Compound  Space group  Functional  Formation energy from the elements [eV atom⁻¹]
lithium lanthanum orthosilicate  Pbcn, no. 60  HSE06  -3.07
Pb2FeReO6  I4/mmm, no. 139  r2SCAN+U  -1.56
BaFe2Ti2O8  C2/m, no. 12  r2SCAN+U  -2.69
FeTiNbO6  P42nm  r2SCAN+U  -2.73